{"formula": "amorphous InGaZnO4 with 6.9 OH per nm²", "case": "Ga atom (in C2H6GaO; bonded to C and O, and to 2 O of the surface) of the adsorbed product of the step O-GaEt2* + H2O → O-GaEt(OH)* + C2H6 (earlier: GaEt3 binds at O-H and loses Et as C2H6), coverage 0.86 per nm²", "xc": "r2SCAN+rVV10", "remark": "one small patch, and a learned potential made the glass; the surface is metastable, as it has a lower form; the product may have lower forms", "r(Ga-C) [Å]": 1.94, "r(Ga-O) [Å]": 1.98, "minimum adsorbate–substrate bond length d(Ga–O) [Å]": 1.84, "longest Ga–O bond length to the surface [Å]": 1.88, "height along the surface normal, measured from the adsorbate-free slab's topmost heavy atom [Å]": 0.8}
{"formula": "α-cristobalite SiO2(101) with 4.9 Si-H per nm²", "case": "etch step (*O)3SiH + H2O(g) → (*O)3Si(OH) + H2(g) (H2O replacing H), 1.63 nm² cell", "xc": "HSE06-D3(BJ)//r2SCAN+rVV10 with a ωB97M-V cluster correction", "remark": "not checked against measurements", "initial-state adsorption energy E_ad (negative for binding) [eV]": -0.19, "reaction energy ΔE_r (free reactants → free products) [eV]": -1.01, "reaction energy from separated reactants to adsorbed products [eV]": -1.08, "E_des of the gaseous product [eV]": 0.07}